First-principles data

scalar-relativistic LDA run on an isolated pair of neutral Sr atoms, lowest electronic state found, spin-unrestricted (remark: unlike r2SCAN's) finished: N↑ − N↓ at 0.3 Å separation = 2, N↑ − N↓ at 0.9 Å separation = 0.00, N↑ − N↓ at 1.1 Å separation = 0.00, N↑ − N↓ at 1.2 Å separation = 2, N↑ − N↓ at 1.3 Å separation = 2, N↑ − N↓ at 1.4 Å separation = 2
ωB97M-V//ωB97X-D3(BJ) run on gaseous CoCl(NH2)⁺, cation of: amidochlorocobalt (remark: a ground state's spin is unsure) finished: lowest-energy spin multiplicity = 5
r2SCAN+rVV10//rev-vdW-DF2 run on dissociation of adsorbed H2O into adsorbed OH and H on Ru(0001) at an EtCp precoverage of 1.9 nm⁻², slab cell with a surface area of 1.59 nm² (remark: the same calculation in rev-vdW-DF2 missed its lab check on clean surfaces' barriers; any barrier to entering the layer is left out) finished: energy of the activated complex relative to the reactant in the gas phase = 0.03 eV
transition-state theory on r2SCAN+rVV10 run on amorphous ZrO2, one N2 molecule, at one cell's bottleneck, in a ring of 4 Zr and 4 O atoms, centred 1.52 Å from the nearest atom of the undisturbed glass, closest contact N to O 2.05 Å (remark: not checked against measurements; a learned potential made the glass; for the intact gas, which may also react with the glass; a lower path may be missing; uncertain by an order of magnitude or more; a real film may be far more permeable) finished: log10(P in mol/m/s/Pa) for the given cell, dilute-gas regime, 25 °C = -97.3, log10(P in mol/m/s/Pa) for the given cell, dilute-gas regime, 200 °C = -67.3, log10(P in mol/m/s/Pa) for the given cell, dilute-gas regime, 400 °C = -52.1